{"compound": "Ag2Cr2SbS6", "space_group": "C2/m", "method": "r2SCAN shifted to the HSE06 gap", "index of refraction at 589 nm for light polarized perpendicular to the ab-plane": 2.98, "refractive index along the b axis at 589 nm": 3.90, "refractive index along the a axis at 589 nm": 4.40}
{"compound": "demartinite (potassium hexafluorosilicate)", "method": "DFT (r2SCAN)", "electron occupation of the 3p subshell per potassium atom": 6.0, "occupied K 3p band centre relative to the VBM [eV]": -9.17, "electron occupation of the 3p subshell per silicon atom": 0.6, "occupied Si 3p band centre relative to the VBM [eV]": -3.79, "electron occupation of the 2p subshell per fluorine atom": 5.7, "occupied F 2p band centre relative to the VBM [eV]": -1.70}